Calculated properties

Within PET-MAD-S 1.6 (machine-learned potential), Zn1 Zr2 (I4/mmm, tetragonal) is found to have a B0 of 92 GPa. hexagonal CdS was studied in SevenNet-0 (machine-learned potential), where its B0 equals 52 GPa. As measured, CdS (P63mc) has a bulk modulus of 61.5 GPa. Ti2Co3Ag (R-3m) was studied in MACE-MPA-0 (machine-learned potential), where its B0 equals 153 GPa. Within PET-OMat-S (machine-learned potential), C2 Nb1 Ti1 (P4/mmm, tetragonal) is found to have a B0 of 268 GPa. Within PBEsol+D3(BJ), Br2 Cs3 I1 (P-6m2, hexagonal) is found to have a B0 of 14 GPa. Within DFT-LDA, Bi1 I1 La1 Na1 (P4/mmm, tetragonal) is found to have a B0 of 38 GPa. Al1 Fe1 La2 O6 (P4/mmm, tetragonal) was studied in PET-OMat-S (machine-learned potential), where its B0 equals 151 GPa. Ag1 K1 Sc2 Te4 (P2/m, monoclinic) was studied in PET-MAD-S 1.6 (machine-learned potential), where its B0 equals 36 GPa. Within r²SCAN+D3(BJ), half-Heusler LiZnAs is found to have a B0 of 63 GPa. Within Stillinger-Weber (force field), Cd1 Hg3 S2 Te2 (Cmm2, orthorhombic) is found to have a B0 of 50 GPa. Within optB88-vdW, fcc Ru is found to have a B0 of 309 GPa. Experiment gives Ru (P63/mmc) a bulk modulus of 320.8 GPa (298 K, isothermal). Within GFN1-xTB (tight binding), Ge4 Pb1 Si3 (P3m1, trigonal) is found to have a B0 of 60 GPa.